Formula  Space group  Case  Functional  Remark  Result  experimental value
CoPt3Se6  R-3  -  rVV10  -  density of states N(E) averaged over approximately EF ± 0.4 eV 0.495 states/eV per atom  -
WMoSeTe3  -  two-dimensional structure  TM  doubtful  E_vac − E_VBM 5.09 eV  -
Ca2W2N5  No. 12  (001) surface, slab thickness = 11.4 Å  DFT-HSE06  doubtful: it includes the strain energy of another functional's geometry  surface energy per unit area 0.75 J/m2  -
Mn3B2O6  Pnnm  As substituting for O (site 2 of 2), 1 in 24  DFT-r2SCAN  not the ground state; doubtful: the cell isn't fully relaxed  substitution energy 6.05 eV  -
WMoS2Te2  -  two-dimensional structure  rev-vdW-DF2  doubtful  E_vac − E_VBM 4.59 eV  -
Fe2CoPdNi2  No. 12  (100) surface, slab thickness = 11.3 Å  DFT-r2SCAN  -  theoretical band gap Eg 0.00 eV  -
Ga2SnI6  No. 146  two-dimensional structure, 2-layer  GLLB-SC  -  hole conductivity effective mass (directional harmonic mean) 6.334 m₀  -
Ir2AuZn3  No. 123  (101) surface, slab thickness = 11.6 Å  optPBE-vdW  -  workfunction 4.61 eV  -
La2Pt4AlSi3  No. 21  -  r2SCAN+rVV10  -  density of states N(E) averaged over approximately EF ± 0.4 eV 0.510 states/eV per atom  -
Mn3Fe4Co2Ni  No. 47  -  DFT-PBEsol  doubtful  net spin moment 0.27 μB/atom  -
PoGa2Se4  No. 87  (100) surface, slab thickness = 11.3 Å  DFT (LDA)  -  E_vac − E_VBM 5.66 eV  -
Cu3SbS4  No. 31  Ru(Sb), 1 in every 4 substituted  r2SCAN+SOC  -  density of states N(E) averaged over approximately EF ± 0.4 eV 0.287 states/eV per atom  -
CoAlCl6  -  two-dimensional structure  DFT (LDA)  -  theoretical max. energy gap near EF 1.123 eV; theoretical gap between the highest occupied and lowest unoccupied levels 1.123 eV  -
Pt5Cu2Ga  No. 55  Ag(Cu), 1 in every 8 substituted  DFT-r2SCAN  -  a-axis lattice constant 5.415 angstrom; length of lattice vector b 10.76 angstrom; c 3.952 angstrom; ⟨dNN⟩ (dopant site, 12-fold coordination) 2.784 angstrom; ΔV_atom/V_atom 1.190 %  -
Ga4AlSb5  No. 82  (100) surface, slab thickness = 4.8 Å  HISS  -  theoretical direct gap Eg,dir 0.445 eV  Al0.2Ga0.8Sb (alloy, F-43m): band gap = 0.94 eV (300 K, cast ingot, p-type 8.6e17 to 2.8e18 cm-3, optical)
Sc2In2AlN5  R-3m  Ti substituting for Sc, 1 in 8  DFT-r2SCAN  -  a-axis lattice constant 3.165 angstrom; c 38.58 angstrom; ⟨dNN⟩ (dopant site, 6-fold coordination) 2.175 angstrom; ΔV_atom/V_atom -0.817 %  -
LaIrGe2  Cmcm  (001) surface, 8.7 Å film  HISS  -  theoretical band gap Eg 0.00 eV  -
Nb2WAlC2  P3m1  Mo substituting for W (3-fold site), 1 in 8  DFT-PBEsol  doubtful: the cell may not be fully relaxed  substitution energy -0.36 eV  -
NiCu4  No. 139  (101) surface, slab thickness = 9.9 Å  vdW-DF-cx  doubtful: it includes the strain energy of another functional's geometry  surface energy per unit area 2.58 J/m2  -
BiTeS  No. 12  -  DFT-HSE06  doubtful: it includes the strain energy of another functional's geometry  formation enthalpy -0.19 eV atom⁻¹  -
Sc3AuIn2  No. 123  (101) surface, slab thickness = 12.7 Å  DFT-r2SCAN  -  average nearest-neighbor distance 2.912 angstrom; vertical distance between the film's topmost and bottommost nuclei 11.89 angstrom; minimum interatomic distance 2.727 angstrom  -
BeHgS2  No. 31  (010) surface, slab thickness = 15.3 Å  DFT-r2SCAN  -  surface energy per unit area 0.34 J/m2  -
titanium monosulfide  No. 194  substitutional vanadium impurity at the titanium site, 1 in every 18 substituted  DFT-HSE06  -  substitution energy 1.14 eV  -
MgAg2GeO4  I-4  -  DFT-HSE06  -  me* 0.33 m₀  -
InBiS2  P21/m  -  SG4  -  density of states N(E) averaged over approximately EF ± 0.2 eV 0.154 states/eV per atom  -
Sr2MgAu4In3  No. 21  Li(Au) (site 1 of 3), 1 in every 12 substituted  r2SCAN+SOC  -  density of states N(E) averaged over approximately EF ± 0.4 eV 0.479 states/eV per atom  -
Co4GaSe8  No. 216  (001) surface, slab thickness = 10.0 Å  HSEsol  -  theoretical band gap Eg 0.00 eV  -
TiVO4  No. 11  (010) surface, slab thickness = 3.7 Å  DFT-HSE06  -  net spin moment 0.17 μB/atom  -
Y2RhSi2  No. 12  (010) surface, slab thickness = 6.3 Å  DFT-HSE06  -  density of states N(E) averaged over approximately EF ± 0.2 eV 0.566 states/eV per atom  -
Hf2ZrN2O3  No. 38  -  DFT-r2SCAN  doubtful  hole conductivity effective mass (directional harmonic mean) 1.004 m₀  -
Cd4ZnS4Te  No. 8  neutral V(Cd) (site 1 of 4), cell size N_atoms = 30  DFT (LDA)  -  theoretical gap between the highest occupied and lowest unoccupied levels 0.000 eV  -
LaCu2Sb2Se2O4  No. 139  Co(Cu), 1 in every 8 substituted  rVV10  -  density of states N(E) averaged over approximately EF ± 0.4 eV 0.289 states/eV per atom; spin polarization near the Fermi level -4.29 %; M_tot per cell 2.768 μ_B; largest on-site spin moment 1.914 μ_B  -